DFT results

- 4H-carborundum, H–Cl complex (H_i–Cl_C), global-minimum configuration found for each charge state: HSE06 hybrid DFT (remark: not checked against measurements) transition level above the valence band top at a hydrostatic volume change of -1.5% (+2/+1) 2.268 eV, transition level above the valence band top at a hydrostatic volume change of +1.5% (+2/+1) 2.216 eV, transition level above the valence band top at -2% biaxial strain in the (001) plane (+2/+1) 2.193 eV, transition level above the valence band top at +2% biaxial strain in the (001) plane (+2/+1) 2.085 eV, transition level above the valence band top at -1% strain under uniaxial stress along [100] in the most favourable orientation (+2/+1) 2.183 eV, transition level above the valence band top at +1% strain under uniaxial stress along [100] in the most favourable orientation (+2/+1) 2.193 eV
- ferroelectric orthorhombic hafnium(IV) oxide, F–C complex (F_O–C_O), global-minimum configuration found for each charge state: HSE06 hybrid DFT (remark: unreliable, as a carrier is only weakly bound; not checked against measurements) transition level above the valence band top at a hydrostatic volume change of -1.5% (-1/-3) 5.784 eV, transition level above the valence band top at a hydrostatic volume change of +1.5% (-1/-3) 5.682 eV, transition level above the valence band top at -2% biaxial strain in the (001) plane (-1/-3) 5.690 eV, transition level above the valence band top at +2% biaxial strain in the (001) plane (-1/-3) 5.711 eV, transition level above the valence band top at -1% strain under uniaxial stress along [100] (-1/-3) 5.716 eV, transition level above the valence band top at +1% strain under uniaxial stress along [100] (-1/-3) 5.743 eV